- yavapaiite-type BaGeP2O8 in C2/m, F substituting for O (4-fold site), 1 in 24: SevenNet-0+D3(BJ) (machine-learned potential) substitution energy 0.74 eV
- Hf2CSn MAX phase in P63/mmc, Ga at the Sn position (Ga(Sn)), 1 in 8: DFT-PBEsol substitution energy -0.03 eV
- rhombohedral ordered Sn0.25Si0.75 in R3m, Ga at the Si position (Ga(Si)) (next to 3 Si and 1 Sn), under +3% of biaxial strain in the (0001) plane ({111} on the underlying cubic axes), 1 in 21: DFT-PBEsol substitution energy 0.02 eV
- WVS2Se2 in P3m1, P substituting for S (next to 3 W), 1 in 8: PET-OMat-S (machine-learned potential) (remark: doubtful: it includes the strain energy of another functional's geometry) substitution energy 1.44 eV
- AgInTe2 in R3m, Cu substituting for Ag, 1 in 7: DFT-PBE substitution energy -0.02 eV
- GeCrTe3, Al at the Ge position (Al(Ge)) in a sheet, 1 in 6: DFT-PBEsol substitution energy -0.27 eV
- hexagonal TaMoS2Se2 in P-6m2, Cl at the S position (Cl(S)), 1 in 8: DFT (LDA) (remark: doubtful: it includes the strain energy of another functional's geometry) substitution energy -0.74 eV
- SnGe3Si2N8 in Pm, Ga substituting for Si (site 1 of 2), 1 in 4: DFT-PBEsol substitution energy 2.89 eV
- defect chalcopyrite HgGa2S4 in I-4, Al substituting for Hg, 1 in 5: DFT-r2SCAN substitution energy -0.84 eV
- orthorhombic CoNi3Si8 in Cmmm, Li at the Ni position (Li(Ni)) (site 1 of 2), 1 in 6: revPBE (remark: doubtful: it includes the strain energy of another functional's geometry) substitution energy 2.48 eV
- cuprostibite (Cu2Sb), Ge at the Sb position (Ge(Sb)), 1 in 8: PET-OMat-S (machine-learned potential) substitution energy 0.24 eV
- triclinic MgCdZnO3 in P1, Br at the O position (Br(O)) (next to 1 Cd and 3 Mg), 1 in 12: DFT-PBE (remark: doubtful: it includes the strain energy of another functional's geometry) substitution energy 2.83 eV
- Bi2FeAlO6 in R3, Ru substituting for Fe, 1 in 4: DFT-r2SCAN (remark: not the ground state; doubtful: it includes the strain energy of another functional's geometry) substitution energy 2.69 eV
- Ba2LaNbO6 in C2/m, F substituting for O (3-fold site), 1 in 18: DFT-PBE substitution energy 0.18 eV
- monoclinic TiTaSi4 in C2, As at the Si position (As(Si)) (site 1 of 4), 1 in 20: DFT-r2SCAN substitution energy 1.05 eV
- cubic ZrOS in P213, Cl at the S position (Cl(S)), 1 in 8: DFT-PBE substitution energy 0.69 eV
- trigonal Ga2InN3 in P3m1, Mg at the In position (Mg(In)), 1 in 4: RPBE+D3 (remark: doubtful: it includes the strain energy of another functional's geometry) substitution energy -0.86 eV
- cubic CsHg2 in Fd-3m, Rb at the Cs position (Rb(Cs)), 1 in 8: DFT-r2SCAN (remark: doubtful) substitution energy -0.01 eV
- hexagonal Ba2Ag2CS in P-6m2, As at the C position (As(C)), 1 in 4: DFT-PBEsol substitution energy -4.15 eV
- chalcopyrite MgSiAs2 in I-42d, Ge substituting for As, 1 in 16: TPSS (remark: doubtful: it includes the strain energy of another functional's geometry) substitution energy 1.47 eV
- hexagonal TaMoSe4 in P-6m2, Bi at the Se position (Bi(Se)) (next to 3 Mo), 1 in 16: DFT (LDA) (remark: doubtful: it includes the strain energy of another functional's geometry) substitution energy 2.07 eV
- β-SrSi2 in I41/amd, Ca at the Sr position (Ca(Sr)), 1 in 10: DFT-PBEsol substitution energy 0.07 eV
- monoclinic CuInO2 in C2/m, Cd at the Cu position (Cd(Cu)), under +0.75% of biaxial strain in the (11-20) plane, 1 in 9: DFT-PBE (remark: doubtful: it includes the strain energy of another functional's geometry) substitution energy 0.13 eV
- trigonal ZrMoS3Te in P3m1, Ta at the Zr position (Ta(Zr)), 1 in 4: DFT-PBE (remark: doubtful: it includes the strain energy of another functional's geometry) substitution energy 1.12 eV
- hexagonal LiNbO2 in P63/mmc, N at the O position (N(O)), 1 in 16: SevenNet-0+D3(BJ) (machine-learned potential) substitution energy 2.85 eV
- monoclinic ordered Si2.5Ge1.5C in Cm, Sb at the Si position (Sb(Si)) (site 3 of 5), 1 in 15: DFT-PBE substitution energy 1.36 eV
- cubic Mo6InAs in Pm-3, Ga at the In position (Ga(In)), 1 in 4: PET-OMAD-S (machine-learned potential) substitution energy -1.51 eV
- orthorhombic ordered AlP0.75As0.25 in Amm2, Mg at the Al position (Mg(Al)) (next to 4 P), under -1.2% of biaxial strain in the (001) plane, 1 in 16: DFT-PBEsol (remark: doubtful: it includes the strain energy of another functional's geometry) substitution energy 1.05 eV
- tetragonal MgO in I4/mmm, P at the O position (P(O)), under +0.8% of biaxial strain in the (001) plane, 1 in 27: MACE-MPA-0+D3(BJ) (machine-learned potential) substitution energy 8.63 eV
- KLuS2 in C2/m, P substituting for S, under -1.5% of biaxial strain in the (10-10) plane, 1 in 18: SevenNet-l3i5 (machine-learned potential) substitution energy 2.71 eV
- graphite (C) in P63/mmc, substitutional Si impurity (Si(C)) (site 1 of 2), 1 in 36: rVV10 substitution energy 4.10 eV
- orthorhombic TiMo2ReS8 in Pmm2, Se at the S position (Se(S)) (next to 2 Mo and 1 Ti), 1 in 16: MACE-MPA-0 (machine-learned potential) (remark: doubtful: it includes the strain energy of another functional's geometry) substitution energy 0.19 eV